DFT results

the gas-phase abstraction Ni(Me-amd)2 + OH → Ni(CH3NC(CH2)NCH3)(Me-amd) + H2O, Me-amd: N,N'-dimethylacetamidinate by ωB97X-D3(BJ) → charge on Ni in the first product from Hirshfeld population analysis 0.21 e, distance between the newly bonded O and H atoms in the second product 0.96 angstrom, O–H Mayer bond order in the second product (new bond) 1.00, Hirshfeld charge of the oxygen atom in the second product -0.33 e